Calculated properties

HI adsorbed on Ir(111), with a quarter layer of O in fcc hollows (2×2), coverage 0.98 per nm², reacted: split into I (on Ir) and H (on O), 1 I-H bond opened
functional: RPBE
remark: not checked against measurements; other products may be lower
reactive adsorption energy E_ads vs. gas-phase adsorbate (more negative = stronger binding): -1.32 eV

In_2/TiN(111)-Ti (clean surface, Ti-terminated), lowest-energy geometry found, no chemical reaction with the support
functional: RPBE
remark: the same calculation in r2SCAN+rVV10 missed its lab check; the program warned about an electronic state; the slab's magnetism may be an artefact
energy gain per atom on clustering of isolated adatoms (positive if clustering is favorable): 0.09 eV
detachment energy of one atom to an isolated adatom: 0.17 eV

a parallel bilayer of MoSe2 in AbA BcB stacking, under a vertical pressure of 4 GPa, sites lettered from the bottom, anions in capitals
functional: optB86b-vdW
remark: not checked against measurements
electrostatic potential offset between vacuum plateaus (top minus bottom): -95.9 mV
frequency of the shearing vibration between rigid layers: 27.6 cm⁻¹
rigid-layer compressional mode frequency: 47.4 cm⁻¹
EVB(K) − E_(VB−1)(K): 110 meV
change in average atomic-site electrostatic potential from the bottom layer to the top layer: -90.9 mV

Be-doped, O-deficient anatase TiO2 (1 Be_Ti + 1 V_O in 8 f.u.), most stable of the configurations tested, unstressed, P1 space group, axes in the ideal anatase setting with a ≤ b
functional: LDA
remark: not checked against measurements; an anion lies between two sites, so this means little; includes local shifts around the defects
mean polar displacement Δ_Ti along a: 0.007 Å
average polar displacement of Ti along b: 0.027 Å
average polar shift of Ti in the c direction: 0.063 Å
P_ion (formal charges): 14.3 μC/cm2

MoO2Cl2 adsorbed on bare Rh(111), coverage 1.01 per nm², intact
functional: r²SCAN+rVV10
remark: this method missed its lab check; at best metastable, as a reacted form is lower in r2SCAN+rVV10
adsorption energy, defined as E(adsorbate/surface) − E(surface) − E(free adsorbate): -2.33 eV

gaseous InClI, name: chloroiodoindium
functional: PBE0-D3(BJ)//ωB97X-D3(BJ)
remark: not checked against measurements; probably a little low, as the bonds to iodine come out too short
vertical electron affinity (VEA): 2.57 eV
vertical detachment energy (VDE) of the anion: 3.45 eV

interstitial O in amorphous In-Ga oxide (In:Ga = 1:2), at a site where it rests at charge 0 as a peroxide ion, with O bonded to Ga at 1.95 Å, In at 2.20 Å, and O bonded to Ga at 2.02 Å, In at 2.17 Å, Fermi level at the conduction band minimum, against ½O2
functional: r2SCAN
remark: a learned potential made the glass; not checked against measurements, and a related check on crystals missed; one site in one model
E^f (q = 0): 0.13 eV
E^f (q = -2): -1.57 eV

clean Cu(111), O atom (bonded to H and C, and to Cu of the surface) of intact adsorbed BuOH, adsorption density 1.14 nm⁻²
functional: RPBE ΔSCF on r²SCAN+rVV10 geometries
remark: not checked against measurements
core-level O 1s binding-energy shift (relative to O bonded to H and C in gaseous BuOH, after adding the adsorbate-free surface's work function): -1.15 eV

(Al, Sc)-codoped Pbcn HfO2 with 3.12% Al and 3.12% Sc on the cation sublattice and 1.56% compensating vacancies on the O sublattice, 0 GPa, Hf30AlScO63 quasirandom supercell, single configuration
functional: HSE06 on r²SCAN+rVV10 geometries
remark: not checked against measurements
calculated energy gap (counting any defect levels): 5.54 eV

reaction of adsorbed Ti(CH3CH(CH2)CH3)(CH3)Cl2 with adsorbed H to give adsorbed Ti(CH3)Cl2 and CH3CH(CH3)CH3 on Al-terminated Al3Ti(110)
functional: harmonic transition-state theory on optB88-vdW//rev-vdW-DF2
remark: the same calculation in rev-vdW-DF2 missed its lab check on barriers
common logarithm of the rate constant of the forward reaction in s⁻¹ per site, at 200 °C and unit coverages: 4.3
common logarithm of the rate constant of the forward reaction in s⁻¹ per site, at 300 °C and unit coverages: 5.9
common logarithm of the rate constant of the forward reaction in s⁻¹ per site, at 400 °C and unit coverages: 7.0
base-10 logarithm of the per-site reverse rate constant in s⁻¹ at 300 °C and unit coverages: 1.7

2H-MoSe2 (P63/mmc) with 6.25% of the Se atoms replaced by Br (2.0×10²¹ cm⁻³), bulk layered structure, periodically repeated neutral impurities, r2SCAN+rVV10 lattice of the pure host, spin-orbit coupling not included
functional: TASK on r²SCAN+rVV10 geometries
remark: not checked against measurements; its carriers are neither clearly free nor bound
mag. moment/dopant: 0.95 μB
μ(Br): 0.04 μB
magnetic moment μNN on the neighbors of Br: 1.16 μB

clean AlN(10-10), band of the scissor of NH2 bonded to Al and N (one mode per cell) at the reacting site after the step N2H4(g) → N2H3* + H* (at two bonded surface atoms (bare Al and bare N)), supercell cross-section 1.2 nm²
functional: r²SCAN+rVV10
remark: the product may have lower forms
harmonic frequency: 1631 cm⁻¹
ω_harm (D in place of H): 1192 cm⁻¹

low-density amorphous InGaZnO4 (5.24 g/cm³), O atom (neighbours Ga at 1.81 Å (which has 4 O), Zn at 1.89 Å (3 O), In at 2.08 Å (5 O)), defect-free, melt-quenched sample 4
functional: r2SCAN
remark: not checked against measurements; a learned potential made the glass
ΔEB(O 1s, initial state) with respect to the pristine-film O average: 0.47 eV

interstitial F in amorphous In-Ga-Zn oxide (In:Ga:Zn = 5:1:6), charge -1, as a fluoride ion, with F bonded to Zn at 2.12 Å, In at 2.12 Å
functional: r2SCAN
remark: a learned potential made the glass
largest harmonic vibrational wavenumber with only the defect atoms free to move: 390 cm⁻¹
atoms-in-molecules (AIM) charge on that fluorine atom: -0.79 e

surface-fluorinated wurtzite ZnO(10-10), θ(F) = 11.9 nm⁻², ligand transfer F* + HBr → Br* + HF, which hands Br to a top Zn atom (originally bonded to 4 F and 1 O), 1.34 nm^2 surface supercell
functional: RPBE//r²SCAN+rVV10
remark: r2SCAN+rVV10 missed its lab check on barriers; a higher saddle may lie on the way; the saddle covers only a later part of the step; the surface is metastable, as it has a lower form
activation energy from the adsorbed state: 0.32 eV
energy of the TS referenced to the separated reactants: 0.60 eV
overall activation barrier including product desorption (maximum energy increase from any state to a subsequent one): 0.60 eV

OH-terminated amorphous Al2O3 (7.2 OH nm⁻²), bis(dimethylamino)dimethylsilane adsorbed, lateral cell area 1.11 nm², under 10 Pa of gas
functional: transition-state theory on rev-vdW-DF2//r²SCAN+rVV10
remark: not checked against measurements; one patch of a glass that a learned potential made; the slab has a lower form
log10 θeq of the intact molecule at 250 °C, neglecting reactions: -6.0

reactant complex of the gas-phase oxidative addition Rh(C2H4)(acac) + HCl → RhH(C2H4)(acac)Cl, singlet; acac: acetylacetonate
functional: r²SCAN-D4//ωB97X-D3(BJ)
remark: not checked against measurements
relative enthalpy ΔH at 298 K (isolated reactants taken as zero): -78.5 kJ mol⁻¹

reactant complex of the gas-phase oxidative addition CoCp(CO) + SiH2Cl2 → Co(SiH2Cl)CpCl(CO), triplet spin state
functional: ωB97X-V
silicon–chlorine distance for the bond that the reaction cleaves: 2.06 Å
Mayer bond index of the Si-Cl bond that the reaction cleaves: 1.10
Co–Si distance (bond formed in the reaction): 3.76 Å
Mayer bond order of the Co–Si bond formed in the reaction: 0.00
Co–Cl distance (bond formed in the reaction): 2.86 Å
Mayer bond order of the Co–Cl bond formed in the reaction: 0.14

wurtzite Al0.75Sc0.25N with Si on 8.33% of the cation sites and C on 8.33% of the anion sites, 0 GPa, Al32Sc12Si4C4N44 quasirandom supercell, single configuration
functional: LDA
remark: not checked against measurements
a lattice parameter: 3.207 Å
unit-cell dimension along the c axis: 4.919 Å

Heusler InPt2Sc, structure optimized with r2SCAN
functional: HSE06 + Boltzmann transport with a constant relaxation time
remark: the same calculation in r2SCAN missed its lab check on Hall coefficients for a constant mean free path; the lattice has imaginary phonons at 295 K in one or more functionals
ordinary RH (295 K, B → 0): 0.534 ×10⁻¹⁰ m³/C

monoclinic (P21/c) ZrO2 with Cd on 9.38% of the cation sites and compensating vacancies on 4.69% of the O sites, stress-free, one quasi-random Zr29Cd3O61 cell
functional: HSE06 on r²SCAN+rVV10 geometries
remark: not checked against measurements; the polar phase is strongly distorted
total energy difference with respect to the polar Pca2_1 polymorph: -53.8 meV per formula unit

bare, unpassivated (110) GaAs, S atom (bonded to H and C, and to Ga of the surface) of intact adsorbed EtSH, adsorption density 0.74 nm⁻²
functional: PBEsol ΔSCF on r²SCAN+rVV10 geometries
remark: not checked against measurements
S 2p3/2 XPS chemical shift with respect to gaseous ethanethiol (S bonded to H and C): -0.72 eV

H2S adsorbed on α-cristobalite SiO2(101) with 4.9 Si-CH3 per nm², coverage 0.61 per nm², intact
functional: HSE06-D3//r²SCAN+rVV10
remark: not checked against measurements
adsorption energy, defined as E(adsorbate/surface) − E(surface) − E(free adsorbate): -0.27 eV

CoSi(100) slab with one Ag atom substituted at the Si site 0.6 Å below its Co/Si-terminated surface, silver relaxes away from the ideal site
functional: RPBE on rescaled rev-vdW-DF2 geometries
remark: the same calculation in rev-vdW-DF2 missed its lab check on pure metals
segregation energy E_seg with respect to the same type of site at a depth of 4.4 Å (negative if this site is favoured): -1.20 eV